Compound & Symmetry & System & Functional & Remark & Maximum atomic moment m_max at the RPBE level [μB] \\
\hline
Nd4Mg3Co2 & P2/m & compare: elements & RPBE & 4f moments left out & 0.56 \\